Computed values

Calculations on a Ce substitutional on Zr in rock-salt zirconium nitride (1-in-16 replacement) with DFT-r2SCAN yield a cell length a of 4.615 Å, a mean dopant-site bond length (CN = 6) of 2.390 Å and a ΔV/V (per-atom volumes) of 1.860 %.

Calculations on Ca2Zn2As3 in P-1 with DFT-r2SCAN yield a cell length a of 4.174 Å, a unit-cell edge length b of 8.064 Å and a c lattice constant of 9.627 Å.

Calculations on a Mo substitutional on Fe in Hf-Fe-Al compound HfFeAl₅ in P4/mmm (1-in-4 replacement) with DFT-r2SCAN yield a cell length a of 4.138 Å, a c lattice constant of 6.669 Å, a mean dopant-site bond length (CN = 8) of 2.516 Å and a ΔV/V (per-atom volumes) of 2.835 %.

With DFT-r2SCAN, we obtain for a Si substitutional on Al (site 2 of 2) in BaAl₄O₇ (barium aluminum oxide) in C2/c (1-in-8 replacement) a cell length a of 13.23 Å, a unit-cell edge length b of 9.290 Å, a c lattice constant of 5.619 Å, a mean dopant-site bond length (CN = 4) of 1.647 Å and a ΔV/V (per-atom volumes) of 0.815 %.

Calculations on ordered Si₀.₅Ge₀.₂₅Sn₀.₂₅ in P1 with DFT-PBEsol yield a cell length a of 4.072 Å, a unit-cell edge length b of 6.681 Å and a c lattice constant of 7.614 Å.

Calculations on FeRh₂S₄ (iron rhodium sulfide) in I4₁/amd with DFT-r2SCAN yield a cell length a of 6.785 Å and a c lattice constant of 9.596 Å.

Calculations on a Lu substitutional on Sc (10-fold site) in Sc-Pd compound Sc₃Pd₂ in R-3 (1-in-18 replacement) with DFT-r2SCAN yield a cell length a of 8.264 Å, a c lattice constant of 15.34 Å, a mean dopant-site bond length (CN = 10) of 3.057 Å and a ΔV/V (per-atom volumes) of 0.731 %.

With DFT-HSE06, we obtain for Co substituting for Sc (site 2 of 2) in Sc2S3 in Fddd (1 in 16) a cell length a of 7.358 Å, a unit-cell edge length b of 10.33 Å, a c lattice constant of 22.03 Å, a mean dopant-site bond length (CN = 6) of 2.397 Å and a ΔV/V (per-atom volumes) of -1.859 %.